Simulation summary

VCrPd$_{14}$ (space group #123), neutral missing Pd atom (Va$_{Pd}$) (site 5 of 5), 32-atom cell, from the pure elements; PET-OMat-S (machine-learned potential); formation enthalpy: 1.42 eV